Simulation summary

Within r²SCAN, Hf2ZnIn [I4/mmm] is found to have an ε2^inter(3 eV) of 14 and an ε2^inter(5 eV) of 9.0.
orthorhombic NbSnSb [Fddd, no. 70] was studied in r²SCAN, where its perceptual lightness L* equals 78, its a* (CIELAB colour) equals 0.00, its b* equals 1 and its C* equals 1.
Within r²SCAN, orthorhombic Sr₈Pd₃Ag₂ [Cmmm, no. 65] is found to have a width of the energy range where the principal components of Re ε differ in sign of 0.00 eV and a mean interband ε″ (800–2500 nm) of 31.
Within r²SCAN shifted to the HSE06 gap, VO2F [P1] is found to have an index of refraction at 589 nm along a principal axis tilted 41° from b of 2.15, an index of refraction at 3° to the a-axis for a wavelength of 589 nm of 2.34 and a 589 nm refractive index for polarization 28° off the c-axis of 2.63.
orthorhombic ZrSnSeS₃ [Pmn2₁, no. 31] was studied in r²SCAN+rVV10, where its elastic constant C44 equals 7.3 GPa, its elastic constant C55 equals 8.9 GPa and its elastic constant C66 equals 36.5 GPa.
Within r²SCAN+rVV10, monoclinic La₄RhTe₂Se [P2/m, no. 10] is found to have a perceptual lightness L* of 61, an a* (CIELAB colour) of 1, a b* of -6 and a C* of 6.
Within r²SCAN+SOC, pseudo-hollandite TlCr₅Se₈ is found to have a magnetic anisotropy energy density of 0.086 MJ/m³, a MAE of 0.033 meV per magnetic atom and a spin magnetization μ₀M of 0.57 T.
Within r²SCAN, orthorhombic Pt₃In₂As [Cmcm, no. 63] is found to have a Pt 5d projected DOS at the Fermi level (states/eV per Pt atom) of 0.24, an In 5s projected DOS at the Fermi level (states/eV per In atom) of 0.071, an In 5p projected DOS at the Fermi level (states/eV per In atom) of 0.30, an As 4s projected DOS at the Fermi level (states/eV per As atom) of 0.055 and an As 4p projected DOS at the Fermi level (states/eV per As atom) of 0.38.
Within r²SCAN, tetragonal Nb₂FePtSn₂ [I4̄2d, no. 122] is found to have a V/N of 19 Å³ per atom.
Within r²SCAN, triclinic Ni₇IrZn₄ [P1̄, no. 2] is found to have an avg. Bader vol. (Ni) of 11.2 Å3, an avg. Bader vol. (Ir) of 16.5 Å3 and an avg. Bader vol. (Zn) of 10.9 Å3.
The 193Ir Mössbauer parameters of tetragonal Co₄NiIr₄ [I4/mmm, no. 139] was studied in r²SCAN, where its isomer shift at Ir nuclei with respect to a metallic Ir absorber equals 0.86 mm/s.
orthorhombic La₂FeRu₂ [Immm, no. 71] was studied in r²SCAN, where its shortest Fe–Ru bond length equals 2.52 angstrom and its shortest La–Ru bond length equals 3.00 angstrom.
La2CuPtO6 [C2/m] was studied in r²SCAN+U, where its shortest Cu–O bond length equals 1.97 angstrom, its shortest Pt–O bond length equals 2.02 angstrom and its shortest La–O bond length equals 2.36 angstrom.
monoclinic Cd(NH₃)₂F₂ [C2/m, no. 12] was studied in r²SCAN+rVV10 shifted to the HSE06 gap, where its photon energy hν at the 1 per micron onset of direct absorption equals 6.39 eV, its computed absorption onset relative to the band gap equals 1.09 eV, its photon energy hν at the 10 per micron onset of direct absorption equals 7.29 eV, its absorption coefficient at 589 nm from direct transitions equals 0.00 per μm and its ideal solar cell efficiency η (thickness L = 0.5 μm, direct absorption) equals 0.0 %.
Within r²SCAN, BaSr2Ag4 [Immm] is found to have a V/N of 31 Å³ per atom.
C14 Laves phase SmRu₂ was studied in r²SCAN, where its perceptual lightness L* equals 84, its a* (CIELAB colour) equals 0.00, its b* equals 4 and its C* equals 4.
Within r²SCAN, Nb5Cr4Mn [P4/mmm] is found to have a shortest Nb–Mn bond length of 2.66 angstrom and a shortest Nb–Cr bond length of 2.68 angstrom.
Cu3AgAl2 [C2/c] was studied in r²SCAN, where its mean net atomic charge of Cu from Bader analysis equals -0.49 e, its mean net atomic charge of Ag from Bader analysis equals -1.16 e and its mean net atomic charge of Al from Bader analysis equals 1.31 e.
Within r²SCAN+U, rhombohedral Fe₃Cm(BO₃)₄ [R32, no. 155] is found to have a shortest B–O bond length of 1.37 angstrom, a shortest Fe–O bond length of 1.97 angstrom and a dNN(Cm–O) of 2.40 angstrom.
C4H10O3S [P21/c] was studied in r²SCAN+rVV10, where its me* (8° from a*) equals 1.0 m_e, its electron effective mass along the b axis equals 2.8 m_e and its electron effective mass at 8° from the c axis equals 3.1 m_e.
Within r²SCAN+rVV10, orthorhombic VTe₅ [Cmcm, no. 63] is found to have a ΔEf of -0.2 eV atom⁻¹.
Within r²SCAN shifted to the HSE06 gap, Cs3YF6 [P21/c] is found to have a long-wavelength index of refraction of 1.47, a high-frequency dielectric constant ε∞ of 2.17, an index of refraction n for 589 nm light of 1.48, an optical birefringence (λ → ∞) of 0.002, a 589 nm birefringence of 0.003 and an Abbe no. of 83.
tetragonal SrY₃In₄ [P4/mmm, no. 123] was studied in r²SCAN, where its optical dielectric constant (real part, 633 nm) equals -0.38 and its imaginary part of the dielectric constant at a wavelength of 633 nm equals 27.
LiGa4I5 [I4] was studied in r²SCAN+rVV10, where its absolute value of the nuclear quadrupole coupling constant of gallium equals 1.80 MHz and its highest nuclear quadrupole resonance frequency of gallium equals 0.908 MHz.